1. a-InGaZnO4 (low density, 5.24 g/cc), O atom (bonded to 1 In, 1 Ga and 1 Zn; 2.66 Å from the defect) at an O vacancy holding one H (charge -1; as H on metal; the missing O was bonded to 2 Ga and 2 Zn; nearest metals Ga at 1.8 Å, Zn at 2.5 Å, Ga at 2.9 Å, In at 3.3 Å and Zn at 3.5 Å): r²SCAN (remark: such values missed their lab check; a learned potential made the glass; it may ionize in a larger cell; metals trap two of the electrons, and in HSE06 such forms are almost never as stable as charge +1; includes a lasting rearrangement of the glass) electric quadrupole coupling constant C_Q of the O-17 nucleus 5.29 MHz, asymmetry parameter of the nuclear quadrupole interaction 0.37
2. hydroxylated α-cristobalite SiO2(101) with 4.9 single silanols per nm², reaction Si-O-H* + HfCl4 → Si-O-HfCl3* + HCl (next cycle's ligand exchange; following O-H* + SiCl4 → O-SiCl3* + HCl and then O-SiCl3* + H2O → O-SiCl2(OH)* + HCl and then O-SiCl2(OH)* + H2O → O-SiCl(OH)2* + HCl and then O-SiCl(OH)2* + H2O → O-Si(OH)3* + HCl; the grafted Si is bonded to one O of the surface), surface supercell of 1.63 nm²: r2SCAN+rVV10 (remark: this method missed its lab check on barriers) Ea (relative to the adsorbed state) 0.92 eV, relative energy of the transition state (zero = separated reactants) -0.59 eV, Eb,rev referenced to the adsorbed products 0.35 eV, maximum uphill energy along the full pathway through desorption, from any state to any later one 0.95 eV